First-principles data

With LAK on r2SCAN geometries, we obtain for a Ga atom (bonded to 5 O; 2.53 Å from the defect) at an O vacancy holding one H (charge +1; as H on metal; the missing O was bonded to 3 Ga; nearest metals Ga at 1.7 Å, Ga at 2.5 Å, Ga at 2.6 Å, Ga at 3.6 Å and Ga at 3.6 Å) in am-Ga2O3 (remark: such values missed their lab check; a learned potential made the glass; includes a lasting rearrangement of the glass) a quadrupole coupling C_Q of ⁷¹Ga of 25.0 MHz.
Calculations on a Ga atom (bonded to 4 O; 3.45 Å from the defect) at an O vacancy holding two H (charge +2; as one H on metal and a hydroxyl; the missing O was bonded to 2 Ga and 1 Zn; nearest metals Ga at 1.8 Å, Zn at 1.9 Å, Ga at 2.4 Å, In at 2.8 Å and Zn at 3.6 Å) in amorphous InGaZnO4 quenched at 270 K/ps with r²SCAN (remark: such values missed their lab check; a learned potential made the glass; includes a lasting rearrangement of the glass) yield a quadrupole coupling C_Q of ⁷¹Ga of -23.1 MHz and a field-gradient asymmetry η of 0.24.